crystal  symmetry  system  theory  remark  formation energy [eV]
trigonal Sr₃SeTe₂  No. 164  neutral Vac_Sr defect (next to 3 Se and 3 Te), 24 atoms per supercell, pure elements as reference  hybrid DFT (HSE06)  doubtful: it includes the strain energy of another functional's geometry  6.97